Computed values

compound; symmetry; theory; remark; energy of mixing from Cu2HgGeS3Se and Cu2HgGeTe3Se in the Cm structure [meV/atom]
Cu₂HgGeTeS₂Se; Cm, monoclinic; HSE06; doubtful: it includes the strain energy of another functional's geometry; 24.29